Ir3Fe (space group Cmcm), -1% biaxial strain in the (001) plane by PBEsol → longest distance from Ir to its first shell of neighbours 2.712 Å, strain normal to the (001) plane 0.741 %
MnP-type IrSi (space group Pnma), +4.5% uniaxial strain along [010] by r²SCAN → longest distance from Ir to its first shell of neighbours 2.586 Å, mean transverse strain -1.494 %
Zn5Ir6Al (space group Immm) by r²SCAN → longest distance from Ir to its first shell of neighbours 2.611 Å
Ir8Ni3 (space group C2/m), at 5 GPa by r²SCAN → longest distance from Ir to its first shell of neighbours 2.711 Å, change in volume -1.426 %